Simulation summary

formula, space group, case, functional, remark, result
TaNb2VIr4Ge4, "Pmm2, no. 25", gap: HSE06, "Meep, on r2SCAN with the gap of HSE06", -, best focus (BF) difference between two pitches on the photomask 6.3 nm; contrast for dense lines and spaces on the mask 93.0 %
Li2SnSe2Cl2, R-3m, gap: HSE06, "Meep, on r2SCAN with the gap of HSE06", -, best focus (BF) difference between two pitches on the photomask 7.3 nm; contrast for dense lines and spaces on the mask 99.7 %
HgNbS2, "Pmc21, no. 26", gap: HSE06, an index that was given by hand, with an index that was given by hand, best focus (BF) difference between two pitches on the photomask 9.5 nm; thickness needed to block 193 nm light to OD 3 44 nm; contrast for dense lines and spaces on the mask 98.5 %; Re(ñ) of the film at 193 nm 3.60; extinction coefficient k of the film at 193 nm 2.22
MnNi4Al3, "Im-3m, no. 229", gap: HSE06, an index that was given by hand, with an index that was given by hand, best focus (BF) difference between two pitches on the photomask 14.1 nm; thickness needed to block 193 nm light to OD 3 54 nm; contrast for dense lines and spaces on the mask 92.6 %; Re(ñ) of the film at 193 nm 0.95; extinction coefficient k of the film at 193 nm 2.09